Calculated properties

| Compound | Symmetry | System | Method | Remark | Result |
|---|---|---|---|---|---|
| Co5Se8 | No. 119 | neutral native Se interstitial, supercell of 26 atoms | r2SCAN+rVV10 | - | N(E) within ~0.4 eV of EF 0.496 states/eV per atom |
| TiTa3RuCo7 | No. 160 | Cu atom occupying a Ru lattice site, substitution level 1/4 | PBEsol | - | N(E) within ~0.4 eV of EF 1.394 states/eV per atom; spin polarization P close to the Fermi level -4.24 %; largest atomic spin magnetic moment 0.318 μB |
| Ir4Ni5 | No. 139 | (110) facet, film thickness 22.0 Å | PBEsol | - | calculated Eg 0.00 eV |
| La2CoNiO5 | P-1 | - | N12 | doubtful: it includes the strain energy of another functional's geometry | ΔE_mix vs. C2/c La2Ni2O5 and C2/c La2Co2O5 -3.838 meV per atom |
| Fe5Pt2PdNi2 | No. 123 | (110) facet, film thickness 5.6 Å | PBEsol | - | magnetic moment per atom 1.75 Bohr magnetons per atom |
| Pb8SSe7 | Pmmm | neutral Pb vacancy (site 2 of 4), 32-atom cell, from the pure elements | r2SCAN+rVV10 | doubtful | formation enthalpy 2.35 eV |
| In6P2As3Sb | No. 1 | neutral vacant In site (site 3 of 6), 24-atom cell, chemical potentials of the pure elements | r2SCAN | - | formation enthalpy 2.64 eV |
| Ir2SbAsTe2 | No. 4 | - | r2SCAN | - | hole conductivity effective mass (directional harmonic mean) 0.309 m₀; ΔE_mix vs. Pca21 IrAsTe and Pca21 IrSbTe 24.52 meV per atom |
| CaLaSe2 | No. 141 | Br atom occupying a Se lattice site, substitution level 1/16 | HSE06 | - | N(E) within ~0.4 eV of EF 0.322 states/eV per atom |
| LaNi2Al3 | No. 191 | neutral vacant La site, 36-atom cell, chemical potentials of the pure elements | HSE06 | doubtful: it includes the strain energy of another functional's geometry | formation enthalpy 4.85 eV |
| Y2Ni6B | No. 225 | (111) facet, film thickness 4.5 Å | MACE-MPA-0 (machine-learned potential) | - | specific surface energy 1.25 J/m2 |
| Ni2Au3CuSn6 | No. 162 | (11-20) facet, film thickness 7.2 Å | HSE06 | doubtful: it includes the strain energy of another functional's geometry | specific surface energy 0.89 J/m2 |
| CrTiZrN3 | No. 107 | - | PET-OMat-S (machine-learned potential) | - | VRH shear modulus G 123.9 GPa; VRH-averaged elastic modulus E 314.1 GPa; C11 404.6 GPa; C12 147.4 GPa; C13 123.9 GPa; C33 424.8 GPa |
| PbGeTe6 | No. 123 | - | PET-MAD-S 1.6 (machine-learned potential) | - | ΔE_mix vs. P4/mmm PbTe3 and P4/mmm GeTe3 16.55 meV per atom |
| LaBiAl2O6 | No. 44 | P atom occupying an O lattice site (site 2 of 3), P doping level: 16.7% | r2SCAN | - | unit-cell parameter a 5.572 angstrom; lattice parameter b 8.393 angstrom; cell length c 5.421 angstrom; ⟨d⟩ from the doped site to its 2 NNs 2.407 angstrom; relative change in volume per atom 15.27 % |
| NaLi2LaBi2 | No. 12 | - | HSE06 | - | calculated maximum gap around the Fermi energy 0.467 eV; calculated highest occupied to lowest unoccupied eigenvalue gap 0.467 eV |
| PdNi3GeSi3 | R3 | neutral Ni vacancy, 32-atom cell, from the pure elements | PBEsol | - | formation enthalpy 0.83 eV |
| TaRuPt4 | No. 216 | - | r2SCAN | - | ΔHf -0.05 eV per atom |
| LaAuZnAs2 | No. 156 | Cd atom occupying a Zn lattice site, substitution level 1/9 | r2SCAN+D3(BJ)-ATM+SOC | - | N(E) within ~0.4 eV of EF 0.080 states/eV per atom |
| HgGa4P4Se | No. 160 | - | r2SCAN+SOC | doubtful: it includes the strain energy of another functional's geometry | ΔHf -0.45 eV per atom |
| Fe4Pt4Ni | No. 139 | (110) facet, film thickness 11.4 Å | PBEsol | - | calculated Eg 0.00 eV |
| Nb4CoAs | No. 124 | (101) facet, film thickness 7.8 Å | r2SCAN | - | N(E) within ~0.2 eV of EF 0.838 states/eV per atom |
| TaNbNi | No. 69 | (110) facet, film thickness 6.3 Å | r2SCAN | - | average nearest-neighbor distance 2.517 angstrom; film thickness (nucleus to nucleus) 5.129 angstrom; minimum distance between any two atoms 2.454 angstrom |
| MoPd7 | No. 139 | (100) facet, film thickness 3.9 Å | r2SCAN | - | specific surface energy 1.81 J/m2 |
| Co8CuIrAl10 | No. 10 | - | SevenNet-l3i5 (machine-learned potential) | - | transverse acoustic velocity vT in polycrystalline form 3.270 km/s; elastic Debye temperature θD 476.0 K |
| MgMn2Te4 | No. 141 | - | PBEsol+DMFT | - | largest lasting magnetic moment of any d shell in the paramagnetic regime 3.955 μB; largest equal-time local magnetic moment of any d shell 4.060 μB |
| SrScIn | - | (100) film, about 7 Å thick (on the ordered crystal's own axes), with Mg for the outermost In | HSE06 | - | work function φ 2.90 eV |
| Ca2Ga2O5 | No. 46 | - | TASK | - | calculated maximum gap around the Fermi energy 4.056 eV; calculated highest occupied to lowest unoccupied eigenvalue gap 4.056 eV |
| Ta4Ir | No. 87 | (110) facet, film thickness 10.1 Å | PBEsol | - | specific surface energy 3.55 J/m2 |
| Zr3Ge2SiN8 | No. 44 | neutral native Si interstitial, supercell of 28 atoms | evGW@r2SCAN | doubtful: the cells may differ in a second way, such as a distortion that only some of them made, so their differences needn't come from the stated change | calculated maximum gap around the Fermi energy 1.550 eV; calculated highest occupied to lowest unoccupied eigenvalue gap 1.550 eV |
| TiCuGa | No. 189 | - | HSE06 | - | ΔHf -0.28 eV per atom |
| VW3Rh8 | No. 12 | - | PET-MAD-S 1.6 (machine-learned potential) | - | average volume per atom 14.2 Å³/atom |